[r²SCAN+rVV10] monoclinic BiSbTe3 in P2/m, monoclinic, Re_Sb, ordered alloy: Bader charge of the Re atom in charge state +1 = 0.56 e, Bader charge of the Re atom in charge state 0 = 0.44 e
[r²SCAN] luzonite Ga3AlAs4, Re_Ga, ordered alloy: Bader charge of the Re atom in charge state +2 = 0.58 e, Bader charge of the Re atom in charge state +1 = 0.51 e, Bader charge of the Re atom in charge state 0 = 0.42 e, Bader charge of the Re atom in charge state -1 = 0.32 e